First-principles data

Calculations on an O atom (neighbours Zn at 2.04 Å (which has 4 O), In at 2.15 Å (5 O), In at 2.18 Å (5 O), In at 2.18 Å (3 O); 2.98 Å from the defect) at an O vacancy holding one H (charge 0; as H on metal; the missing O was bonded to 3 In; nearest metals In at 2.1 Å, In at 2.1 Å, In at 2.2 Å, Zn at 2.9 Å and Ga at 3.5 Å) in melt-quenched amorphous InGaZnO₄ (quench rate 3 K/ps) with r2SCAN (remark: not checked against measurements; a learned potential made the glass; it may ionize in a larger cell; this form is never the stable one in HSE06) yield a ¹⁷O isotropic hfcc of -75.1 MHz, a smallest-magnitude principal value of the ¹⁷O hyperfine tensor of -66.6 MHz, a principal value of A(¹⁷O) with the second-largest magnitude of -67.4 MHz and a ¹⁷O hyperfine coupling Azz (largest-magnitude principal value) of -91.3 MHz.
Calculations on an O atom (neighbours Zn at 1.88 Å (which has 3 O), In at 2.06 Å (4 O), In at 2.13 Å (6 O); 2.95 Å from the defect) at an O vacancy (charge +1; the missing O was bonded to 1 In, 1 Ga and 1 Zn; nearest metals Zn at 1.8 Å, In at 1.9 Å, Ga at 2.4 Å, Zn at 3.0 Å and In at 3.3 Å) in In-Ga-Zn oxide (amorphous, 2:1:2 metal atomic ratio) with r2SCAN (remark: not checked against measurements; a learned potential made the glass; this form is never the stable one in HSE06) yield a ¹⁷O isotropic hfcc of -66.0 MHz, a smallest-magnitude principal value of the ¹⁷O hyperfine tensor of -48.0 MHz, a principal value of A(¹⁷O) with the second-largest magnitude of -48.0 MHz and a ¹⁷O hyperfine coupling Azz (largest-magnitude principal value) of -101 MHz.
Calculations on an O atom (neighbours In at 2.12 Å (which has 4 O), In at 2.21 Å (6 O), In at 2.26 Å (5 O), In at 2.27 Å (6 O); 2.7 Å from the defect) at an O vacancy holding one H (charge 0; as H on metal; the missing O was bonded to 3 In; nearest metals In at 2.0 Å, In at 2.1 Å, In at 2.1 Å, Ga at 3.5 Å and In at 3.8 Å) in In-Ga-Zn oxide (amorphous, 3:1:1 metal atomic ratio) with HSE06 on r2SCAN geometries (remark: not checked against measurements; a learned potential made the glass; it may ionize in a larger cell; this form is never the stable one in HSE06) yield a ¹⁷O isotropic hfcc of -64.3 MHz, a smallest-magnitude principal value of the ¹⁷O hyperfine tensor of -53.9 MHz, a principal value of A(¹⁷O) with the second-largest magnitude of -54.2 MHz and a ¹⁷O hyperfine coupling Azz (largest-magnitude principal value) of -84.8 MHz.
With LAK on r2SCAN geometries, we obtain for an O atom (neighbours Zn at 1.89 Å (which has 3 O), Ga at 1.92 Å (4 O), Zn at 2.07 Å (4 O); 2.4 Å from the defect) at an O vacancy (charge +1; the missing O was bonded to 1 Ga and 2 Zn; nearest metals Zn at 1.7 Å, Ga at 1.9 Å, Zn at 2.1 Å, Ga at 3.1 Å and Ga at 3.4 Å) in Ga-Zn-O in the amorphous phase (Ga:Zn at. ratio 1:1) (remark: not checked against measurements; a learned potential made the glass; this form is never the stable one in HSE06) a ¹⁷O isotropic hfcc of -41.5 MHz, a smallest-magnitude principal value of the ¹⁷O hyperfine tensor of -33.9 MHz, a principal value of A(¹⁷O) with the second-largest magnitude of -34.3 MHz and a ¹⁷O hyperfine coupling Azz (largest-magnitude principal value) of -56.3 MHz.